Calculated properties

tetragonal LaCo2In2B in P4/mmm by DFT (LDA) -> theoretical VBM–CBM gap 0.00 eV
rhombohedral CaMnSi2O6 in R-3 by DFT-PBEsol -> theoretical VBM–CBM gap 0.71 eV
Zr5Si in R32 by hybrid DFT (HSE06) -> theoretical VBM–CBM gap 0.00 eV
BaLaGa2Ge2 in P-3m1 by DFT-PBEsol -> theoretical VBM–CBM gap 0.00 eV
tetragonal NaBeP in P4/nmm by LDA (VWN) -> theoretical VBM–CBM gap 1.48 eV
monoclinic Ba5AsP7 in Cm, constrained to the Ca5AsP7 lattice by GW (G0W0 from r²SCAN) -> theoretical VBM–CBM gap 0.80 eV
tetragonal Sc2GaN3 in I4/mmm, +1% equibiaxial strain in (001) by hybrid DFT (HSE06) -> theoretical VBM–CBM gap 1.51 eV
15R-zinc sulphide, under uniaxial strain of +3.6% in the [11-20] direction, other dimensions fixed by HSE12s -> theoretical VBM–CBM gap 3.39 eV [expt.: unstrained ZnS (phase not stated): band gap = 3.8 eV (298 K)]